Simulation summary

crystal; space group; system; method; remark; result; experiment
As1 Ga1 In1 Sb1; R3m, rhombohedral; -; PBE; -; "lattice constant a 4.386 Å; lattice constant c 43.15 Å"; -
S5 Se3 W4; P3m1, trigonal; -; vdW-DF-cx; -; "theoretical widest gap near the Fermi level 0.461 eV; theoretical gap between filled and empty levels 0.461 eV"; -
Al4 Ga1 P5; I-4, tetragonal; -; SevenNet-0 (machine-learned potential); -; volume 20.9 Å³ per atom; -
Al3 As4 In1; P-43m, cubic; -; PBE; -; "density 4.132 g/cm³; mean distance to the nearest neighbour 2.512 Å; lattice constant a 5.839 Å; mean distance from As to its 4 nearest neighbours 2.530 Å"; -
Fe1 Ni1(110); P4/nmm, tetragonal; 5.3 Å film; LDA; -; net magnetic moment 1.75 μB per atom; -
Cs1 H2 Na1 O2; Pm, monoclinic; neutral Na vacancy, 48-atom cell, from the pure elements; SevenNet-0 (machine-learned potential); -; formation energy 2.18 eV; -
Ag2 Al1 Ga1 Se4; I-4, tetragonal; -; PBEsol; -; "longitudinal speed of sound in a polycrystal 3.988 km/s; transverse speed of sound in a polycrystal 1.844 km/s; elastic Debye temperature 213.8 K"; -
3R-CaSi2(11-20); -; 9.5 Å film; r²SCAN; -; work function 3.73 eV; -
Si1 Sn1; P3m1, trigonal; Ge substituting for Si (next to 4 Si), 1 in 12; r2SCAN+rVV10; -; density of states within about 0.4 eV of the Fermi level 0.142 states/eV per atom; -
C1 N1 Ti2(11-20); R-3m, rhombohedral; 9.0 Å film; LDA; -; work function 3.74 eV; -
Ta2O5; Cmmm; -; HSE06; -; "theoretical widest gap near the Fermi level 3.594 eV; theoretical gap between filled and empty levels 3.594 eV"; Ta2O5 (phase not stated): band gap 3.85 eV (crystalline)
In4 N12 Sc7 Y1; I4mm, tetragonal; -; PBEsol; doubtful; hole mass (harmonic mean over directions) 0.376 m_e; -
Cs2 Hg1 O2(110); I4/mmm, tetragonal; 9.6 Å film; HSE06@PBE; -; ionization potential 4.89 eV; -
Bi5 Sb1 Se6 Te3; -; sheet; r2SCAN+D4; -; formation energy -0.29 eV per atom; -
Mo1 O6 W1; P4mm, tetragonal; Cr substituting for Mo, 1 in 4; PBE0; doubtful; theoretical widest gap near the Fermi level 1.308 eV; -
C1 Ge1 Si2; P-4m2, tetragonal; -; GFN1-xTB (tight binding); -; volume 16.3 Å³ per atom; -
Li5Bi; R32; -; SevenNet-l3i5 (machine-learned potential); -; "shear modulus (Hill average) 8.44 GPa; Young's modulus (Hill average) 22.56 GPa; elastic constant C11 35.53 GPa; elastic constant C12 20.95 GPa; elastic constant C13 13.35 GPa; elastic constant C33 39.91 GPa"; -
InGaNAs; P3m1; (11-20) surface, 5.6 Å film; PBEsol; -; ionization potential 4.78 eV; -
Nb1 O2(100); C2/m, monoclinic; 6.1 Å film; r²SCAN; -; surface energy 1.48 J/m²; -
AgTaS3; Cmcm; Zr substituting for Ta, 1 in 6; PBE; -; "lattice constant a 3.440 Å; lattice constant b 14.14 Å; lattice constant c 7.820 Å; mean distance from the doped site to its 8 nearest neighbours 2.643 Å; change in volume per atom 0.677 %"; -
Hf1 Mo1 N2; P-6m2, hexagonal; -; PET-OMat-S (machine-learned potential); -; bulk modulus 286 GPa; -
bulk Janus 3R-MoSSe; -; sheet, 2 layers; rev-vdW-DF2; doubtful; ionization potential 4.49 eV; -
MgSn2O3; P21/m; (010) surface, 4.0 Å film; PET-OMAD-S (machine-learned potential); -; surface energy 0.23 J/m²; -
MgAl2H8; P-3m1; -; HSEsol; -; theoretical band gap 5.58 eV; -